Simulation summary

- ordered TiS1.5Se0.5 (No. 6): r2SCAN+rVV10 E_form -1.53 eV/atom
- In3Al3As3N2Sb (No. 8): optB88-vdW (remark: doubtful: it includes the strain energy of another functional's geometry) E_form -0.29 eV/atom
- ordered Ba0.5Sr0.5Mg2 (No. 216): LDA E_form -0.11 eV/atom
- ScMgAl (Imma): optB88-vdW E_form -0.22 eV/atom